Q: What does r2SCAN meta-GGA give for interstitial molecular O₂ in amorphous indium zinc oxide (In:Zn = 1:1) (void-adjacent site average) (remark: a learned potential made the glass; not checked against measurements, and a related check on crystals missed)?
A: The effective Hubbard correlation energy U of the defect is 0.15 eV.

Q: What does optB88-vdW//rev-vdW-DF2 give for the cyclic adsorbate cyclo[C(CHCH₂)CHCHCHCH] on a Rh(100) slab (remark: the same calculation in rev-vdW-DF2 missed its lab check)?
A: The formation energy with CH₄(g) and H₂(g) as reference states is 4.55 eV.

Q: What does PBEsol on r2SCAN geometries give for vacancy-assisted Sc migration in Ti₂AlC (No. 194) (substitutional on the Al site, paired with V_Al) (remark: the same calculation in r2SCAN missed its lab check; a structure wasn't relaxed in its final electronic state; diffusion in real samples may be far faster)?
A: The Q with thermal equilibrium vacancies (relative to bulk Al) is 4.00 eV.

Q: What does RPBE//r2SCAN+rVV10 give for the reaction H(surface) + HBr(g) → Br(surface) + H2(g) on 4H-SiC(0001)–H (one H per topmost Si) after Br substitution at 12.2 sites per nm² (in-plane supercell area: 0.98 nm2) (remark: r2SCAN+rVV10 missed its lab check on metals; a rebuilt layer, which a real surface needn't reach; on the hexagonally stacked one of this polytype's two terraces)?
A: The mean differential reaction energy over the range from zero to this coverage is 0.68 eV and the mean differential reaction energy over the coverage step from 9.2 per nm² to this coverage is 2.17 eV.

Q: What does optB88-vdW//rev-vdW-DF2 give for the SiHF₃ adsorbate on the Si termination of HfSi(210) (axis convention b < c < a) (remark: the same calculation in rev-vdW-DF2 missed its lab check; some starts fell apart, so it may be short-lived)?
A: The adsorption energy (negative values indicate binding) is -1.03 eV and the reaction energy to form it from the gases HF, SiH₄ and H₂ is -5.10 eV.

Task: estimate the DD-r2SCAN result for a N dopant on an O site adjacent to an Y dopant on a Zr site (NO–YZr) in HfZrO₄ (No. 7) (ordered phase of the alloy, minimum-energy defect configuration at each q) (remark: not checked against measurements).
Answer: relaxation volume ΔV_rel of the +1 charge state, Fermi energy at the valence band edge 11.2 Å3 and relaxation volume in charge state +1 with the Fermi level at the conduction band minimum 13.3 Å3

Q: What does HSE06 hybrid DFT give for a N dopant on an O site adjacent to a Zn dopant on an In site (NO–ZnIn) in bixbyite In₂O₃ (charge +1, spin 1/2, on the In site with 6 O at a mean 2.19 Å, about C1 symmetry, nucleus: Zn with 5 O at 2.02 to 2.15 Å, part of the defect, 2.34 Å from the atom with the most spin) (remark: the isotropic part lacks core polarization)?
A: The isotropic hyperfine coupling constant of ⁶⁷Zn is -23.8 MHz and the Zn-67 anisotropic HFCC A_dip (A∥ = A_iso + 2A_dip) is -1.91 MHz.

Task: estimate the HSE06 ΔSCF on r2SCAN geometries result for a S dopant on an O site adjacent to a Zr dopant on a Si site (SO–ZrSi) in alpha-quartz SiO₂ (No. 154) (charge +2, atom: Zr with 6 O at 1.89 to 2.49 Å and 1 S at 3.02 Å, part of the defect) (remark: such values missed their lab check, which had only other elements).
Answer: Zr 3d BE shift referenced to the zirconium-on-silicon defect with charge 0 2.96 eV

Q: What does r2SCAN+rVV10//rev-vdW-DF2 give for the reaction Hf(NH3)Cp2Cl* → Hf(NH2)Cp2Cl* + H* on Hf/N-terminated HfN(100) (remark: this method puts whole depositions too far uphill)?
A: The energy of reaction with all species adsorbed separately is -2.81 eV.

Task: estimate the HSE06-D3(BJ)//r2SCAN+rVV10 result for the reaction SiH2Cl* → SiH2* + Cl* (decomposition of an adsorbed fragment; the group's Cl moves to a surface Si atom that is three or more bonds from its site, and its Si atom bonds to a surface Si atom that is two bonds from its site) at the two atoms of one dimer (Si-SiH2Cl and Si-Cl) on otherwise clean Si(001)-2×1 under −3.0% in-plane strain (2.22 nm² simulation cell) (remark: not checked against measurements; a state with two lone dangling bonds may have a lower, spin-polarized form; the reference surface relaxed to a lower form).
Answer: E_rxn -0.45 eV

Task: estimate the r2SCAN meta-GGA result for a Ni dopant on a Zn site (NiZn) in MgZnO₂ (No. 26) (alloy with ordered site occupancies).
Answer: number of unpaired electrons (q = +1) 3, number of unpaired electrons (q = 0) 2, Ni local moment for q = +1 (PAW sphere) 1.95 μB and Ni local moment for q = 0 (PAW sphere) 1.68 μB

Q: What does G0W0@ωB97X-D3(BJ)//ωB97X-D3(BJ) give for gaseous RhHCl (name: chlorohydridorhodium) (remark: not checked against measurements)?
A: The electron binding energy of occupied level 13, numbered downward from the highest with degenerate levels taken together is 13.3 eV and the electron binding energy of occupied level 14, numbered downward from the highest with degenerate levels taken together is 23.6 eV.

Q: What does HSE06 hybrid DFT give for an O vacancy with added NH near the interface of amorphous Al2O3 on amorphous InGaZnO4 (1.5 Å into the amorphous InGaZnO4 from interface 1) (remark: one site in one model; the passivant doesn't stay bonded at the defect; includes a wider rearrangement of the stack; an unsure charge correction; this method missed its lab check)?
A: The Fermi level above the amorphous InGaZnO₄ VBM at which charge states +6 and +5 have equal formation energy is 1.53 eV.

Q: What does DFT (PBEsol) give for the band of the S-H stretch of hydrogen-bonded SH2 bonded to Zn (the higher in wavenumber of 2 such; one mode per cell) at the reacting site after the step S-H* + MoO2Cl2 → S-MoO2Cl* + HCl on zinc-blende ZnS(110) slab bearing two intact H₂S, one SH and one H for every three surface Zn atoms (slab model with a cell area of 1.2 nm²) (remark: the product may have lower forms)?
A: The average length of the stretching bonds is 1.391 Å.

Q: What does r2SCAN+rVV10 on rescaled rev-vdW-DF2 geometries give for Br substituting for one N atom 4.8 Å below the N-terminated (10-11) surface of TaN in the ε phase (remark: the same calculation in rev-vdW-DF2 missed its lab check on pure metals)?
A: The substitutional formation energy of Br on the N site, referenced to HBr(g) − ½ H₂ for Br and NH₃(g) − 3/2 H₂ for N is 7.88 eV.

Q: What does PW6B95-D3(BJ)//ωB97X-D3(BJ) give for the gas-phase oxidative addition RhCp + H2S → RhHCp(SH) (remark: the same calculation in ωB97M-V missed its lab check on activation energies; part of the path wasn't followed, so the barrier may be higher)?
A: The triplet-path TS enthalpy at 298 K with respect to infinitely separated reactants is -90.1 kJ/mol.

Task: estimate the HSE06 on r2SCAN geometries result for an O atom (bonded to 4 In; 3.26 Å from the defect) at interstitial H (charge -1; as H on metal; nearest metals In at 1.8 Å, Zn at 2.0 Å, In at 2.6 Å, Ga at 3.0 Å and Ga at 3.2 Å) in amorphous phase of In-Ga-Zn-O with 4:1:1 cation stoichiometry (remark: such values missed their lab check; a learned potential made the glass; usually not the lowest form at this charge; the sign means little, as η is near 1).
Answer: C_Q(¹⁷O) -2.03 MHz

Q: What does r2SCAN ΔSCF on r2SCAN+rVV10 geometries give for a Br atom (bonded to Br) of intact adsorbed Br2 on pristine (0001) facet of α-phase Al₂O₃ (areal coverage of 0.73 per square nanometer) (remark: its lab check passed, but had no case like this; less sure, as electrons probably drifted into a level that the hole pulls down; a charge-transfer final state, so the main line may lie higher)?
A: The Br 3d5/2 core ionization energy (relative to the vacuum level of the surface with no adsorbate, calibrated using one experimental peak) is 74.62 eV.

Task: estimate the optB86b-vdW on r2SCAN geometries result for solute Cd atoms in TiN (No. 225) (rich limits from the elemental reference phases or the onset of spontaneous vacancy formation, neglecting secondary compound phases) (remark: not checked against measurements).
Answer: activation energy for interstitial diffusion at equilibrium under Ti-rich conditions, referenced to the most stable site 9.24 eV and activation energy for interstitial diffusion at equilibrium under N-rich conditions, referenced to the most stable site 11.75 eV

Q: What does r2SCAN meta-GGA give for substitutional Si on the C site near the SiO₂/4H-SiC(1-100) interface (on the 4H-SiC side, 2.1 Å from interface 2, site with 4 Si nearest neighbors) (remark: one site in one model; one charge is only metastable; includes a wider rearrangement of the stack; its rebonding leaves an atom further out short of a bond; not converged with the cell's size; its depth differs with its charge; the same calculation in HSE06 missed its lab check)?
A: The thermodynamic charge-state transition energy (+4/+3) measured from the valence band top of 4H-SiC is -0.09 eV and the thermodynamic charge-state transition energy (+4/+2) measured from the valence band top of 4H-SiC is -0.26 eV.

Task: estimate the optB88-vdW//rev-vdW-DF2 result for the reaction MoH2Cp2(g) + 14 H2(g) → Mo(s) + 10 CH4(g) (remark: this method missed its lab check, putting depositions too far uphill).
Answer: electronic reaction energy ΔEr -11.78 eV, free energy change of the reaction at 200 °C, 1 bar of each gas -7.28 eV, free energy change of the reaction at 300 °C, 1 bar of each gas -6.81 eV and free energy change of the reaction at 400 °C, 1 bar of each gas -6.29 eV

Q: What does harmonic transition-state theory on RPBE//rev-vdW-DF2 give for the reaction Cu(P(CH3)3)(acac)* → Cu(acac)* + P(CH3)3* on Al-terminated θ-CuAl2(001) precovered with 5.5 C2H5 per nm² (1.83 nm² cell, acac: acetylacetonate) (remark: the surface itself rearranges; an adsorbed state may be short-lived; it may split as it lands; the layer rearranges into a higher form than its reference, and a lower one may exist; a lower path, on which other bonds change too, may exist; may be too fast, as any rise to the separated fragments isn't counted; the reactant is unbound in this method, so this means little)?
A: The log10 of the forward rate constant in s⁻¹ at 200 °C is -24.2, the log10 of the forward rate constant in s⁻¹ at 300 °C is -18.4 and the log10 of the forward rate constant in s⁻¹ at 400 °C is -14.4.

Task: estimate the B3LYP-D4/C-PCM result for the third intermediate in the aqueous cleavage of the Si-N bond of Si(NH2)F2-NHSiH3 (a cluster model of silicon nitride) by HF with HCl (3 further explicit waters, etchant at 1 mol/L, its parts already together, associative path; at this point: adduct).
Answer: distance between the central Si and the leaving N 1.929 Å, interatomic distance between Si and O in the new bond 1.829 Å and entering group–reaction centre–leaving group bond angle 92 degrees

Task: estimate the HSE06 on r2SCAN geometries result for an H on metal at an O vacancy holding one H (charge +1) in a-GaZnO (Ga:Zn = 2:1) (remark: such values missed their lab check, which had only other elements; a learned potential made the glass; some sites include a lasting rearrangement of the glass).
Answer: avg. absolute ²H QCC (C_Q, 25 sites) 0.074 MHz, magnitude of the ²H NQCC C_Q, lowest of 25 sites 0.057 MHz, ²H C_Q magnitude (max. of 25 sites) 0.098 MHz, ²H C_Q magnitude std. dev. (1σ, 25 sites) 0.009 MHz, mean abs(C_Q) of ²H over 6 sites coordinated by 1 Ga 0.071 MHz and mean abs(C_Q) of ²H over 8 sites coordinated by 2 Ga 0.073 MHz

Task: estimate the r2SCAN meta-GGA result for substitutional F replacing O at the monoclinic HfO₂ (101) twin boundary (substituting at O site lying 0.3 Å from the boundary plane, total charge +1, one solute atom per 0.82 nm²) (remark: not checked against measurements; no finite-size charge correction).
Answer: solute segregation energy, referenced to a substitutional site in bulk HfO₂ (negative values favour segregation) -0.05 eV

Task: estimate the r2SCAN on r2SCAN+rVV10 geometries result for a C atom (bonded to 3 H and N; C-N 1.45 Å; one of 6 alike) of intact adsorbed Hf(NMe2)4 on AlN(0001) surface with three F atoms per four surface Al atoms (areal coverage of 1.00 per square nanometer) (remark: the slab has an unscreened polarization field; partly dissociated, with a bond stretched by over 18%; a bond of the surface opens).
Answer: C Bader charge (ground state) 0.35 e, final-state partial charge on C from Bader analysis, including the charge of the core hole -0.76 e, change in adsorbate Bader electron population from the ground state to the core-hole state (overestimates electron transfer) 0.13 and range (max − min) of C 1s shifts over like atoms in the initial-state approximation 0.52 eV

Q: What does r2SCAN-D4/SMD//B3LYP-D4 give for the aqueous cleavage of the Ga-N bond of [Ga(OH)3-NH2]⁻ (a cluster model of GaN in an alkali) by F⁻ (with 3 extra explicit water molecules and 1 M etchant, route where the new group first attaches to the metal) (remark: this method missed its lab check; continuum solvation is poor at so high a charge; the metal has fewer neighbors than in many solids, so may react far more easily than its film; the metal may hold too few waters; ωB97M-V's barriers on metals are below measured ones)?
A: The Gibbs free energy barrier at 25 °C (largest rise from the reactants or any preceding minimum) is 31.2 kJ/mol and the log₁₀(k_TST/s⁻¹) per bond (25 °C, [etchant] = 1 M) is 7.3.

Q: What does r2SCAN + one-dimensional multiphonon theory with HSE06 coupling give for C at a substitutional site adjacent to P at a substitutional site (CGe–PGe) in Ge (total magnetic moment 0 μB for q = +1 and 1 μB for q = 0) (remark: a lower electronic state was found; the pair isn't bound at some charges; one vibration describes it poorly; other routes probably dominate; such values missed their lab check badly, and real capture can be far faster)?
A: The σp (direct multiphonon, 300 K, q = 0) is 1.1e-19 cm².

Task: estimate the BEEF-vdW on rev-vdW-DF2 geometries result for an ordered monolayer of the sulfonic acid C12H26O3S (R-SO3H → RSO3* + ½ H2, R = dodecyl) on bare Ni(111) (4.81 molecules per nm², 1 per cell) (remark: this kind of calculation missed its lab check; such changes were mostly too negative).
Answer: ΔWF upon coating -0.30 eV

Q: What does ωB97X-D3(BJ) give for gaseous Ru(SiH2Cl)Cl3?
A: The electric dipole moment is 0.51 D.

Task: estimate the r2SCAN+rVV10 result for an O atom (in C5H5MgO3; bonded to C and O; one of 2 alike) of the adsorbed product of the step O-Mg(C5H5)* + O3 → O-Mg(C5H5O3)* (earlier: MgCp2 binds at O-H and loses Cp as CpH) on OH-terminated MgO(111) with a bridging OH density of 13.1 nm⁻² (areal coverage of 1.09 per square nanometer) (remark: the product may have lower forms).
Answer: d(O–C) 1.44 Å, r(O-O) 1.45 Å and height z (z = 0 at the top heavy atom of the adsorbate-free surface) 4.3 Å

Q: What does HISS give for interstitial H near the HfO₂/GaAs(110) interface (6.2 Å into the GaAs from interface 2, the lower (110) face of GaAs against HfO2, bonded to 1 As + 1 Ga at charge +1, bonded to 1 Ga at charge -1) (remark: one site in one model; shallow levels aren't counted; its depth differs with its charge)?
A: The energetically favoured charge state with EF at the top of the GaAs valence band is 1 e and the lowest-energy charge state with the Fermi level at the GaAs CBM is -1 e.